First-principles data

RPBE on rescaled rev-vdW-DF2 geometries run on layer of atomic hydrogen on the (111) surface of palladium, 15.1 at./nm² of H (remark: the same calculation in rev-vdW-DF2 missed its lab check on pure metals) finished: mean adsorption energy of H per atom, gas-phase ½ H2 reference, negative if exothermic = -0.36 eV
rev-vdW-DF2 run on atomic H adlayer on the Al-terminated Al3Ti(110) surface, 10.0 at./nm² of H (remark: this method missed its lab check on pure metals) finished: mean adsorption energy of H per atom, gas-phase ½ H2 reference, negative if exothermic = -0.10 eV
RPBE on rescaled rev-vdW-DF2 geometries run on atomic H adlayer on the Si/Ti-terminated TiSi(210) surface, axes b < c < a, 10.3 H atoms/nm² (remark: the same calculation in rev-vdW-DF2 missed its lab check on pure metals) finished: mean adsorption energy of H per atom, gas-phase ½ H2 reference, negative if exothermic = 0.03 eV
RPBE on rescaled rev-vdW-DF2 geometries run on stepped Rh(211) carrying a layer of H atoms, 15.5 at./nm² of H (remark: the same calculation in rev-vdW-DF2 missed its lab check on pure metals) finished: mean adsorption energy of H per atom, gas-phase ½ H2 reference, negative if exothermic = -0.33 eV